Simulation summary

crystal	space group	functional	remark	mean electron effective mass [m_e]
Cl6KNa2Y	R3	GGA-PBEsol	doubtful	4.85
CaO6S2	R3	PBEsol+D3(BJ)	-	1.06